With PBEsol, we obtain for the band of the O-H stretch of OH bonded to Hf (the 3rd highest in wavenumber of 3 such; one mode per cell) at the reacting site before the step Hf-O-H* + ZnEt2 → Hf-O-ZnEt* + C2H6 (earlier: HfCl4 binds at O-H and loses Cl as HCl, then H2O replaces the grafted group's Cl with OH, releasing HCl (three times)) on α-cristobalite SiO2(101) with 4.9 single silanols per nm² (1.6 nm² cell) (remark: not checked against measurements; rough, from few k-points) an in-plane IR intensity per cell (x + y) of 51 km/mol.
Calculations on the band of the C-C stretch of CH bonded to C and Si (one mode per cell) at the reacting site after the step C2H2(g) → C2H2* (at the two atoms of one dimer (bare Si and bare Si)) on Si(001)-2×1 with all other surface sites capped by H (2.4 nm² surface cell) with PBEsol (remark: not checked against measurements; the product may have lower forms) yield a surface-normal component of the infrared intensity per cell of 0.1 km/mol.
Calculations on the band of the symmetric Mo-Cl stretch of Cl bonded to Mo and Ru (one mode per cell) at the reacting site after the step MoCl3* → MoCl2* + Cl* (earlier: MoCl5 dissociates at its bond to Cl, then the fragment gives Cl to the face) on clean Ru(0001) (1.0 nm² surface cell) with PBEsol (remark: not checked against measurements; other bonds also changed, which the equation doesn't show; the product may have lower forms) yield a surface-normal component of the infrared intensity per cell of 1.9 km/mol.
Calculations on the band of the Si-N stretch of NH2 bonded to Si (2 modes per cell) at the reacting site before the step N-HfCl(NH2)2* + NH3 → N-Hf(NH2)3* + HCl (earlier: HfCl4 binds at N-H and loses Cl as HCl, then NH3 replaces the grafted group's Cl with NH2, releasing HCl (twice)) on β-Si3N4(0001) functionalized with NH2 at 6.0/nm² and NH at 6.0/nm² (1.5 nm² surface cell) with rev-vdW-DF2 (remark: not checked against measurements; less sure, as it couples to atoms that were held) yield a surface-normal component of the infrared intensity per cell of 68 km/mol.